When an unsupported (-111) nanosheet comprising 5 cationic layers of m-Hf<sub>0.5</sub>Zr<sub>0.5</sub>O<sub>2</sub> (P21/c) (alternating planes of hafnium and zirconium, uptake of 4 H<sub>2</sub>O per 44 Å² cell on each face) is calculated with r2SCAN+rVV10 (remark: not checked against measurements), the surface stress along the cell's 6.73 Å edge (positive if tensile) is 1.20 N/m, the surface stress perpendicular to the cell's 6.73 Å edge (positive if tensile) is 1.71 N/m and the magnitude of the shear surface stress along the cell's 6.73 Å edge is 0.09 N/m.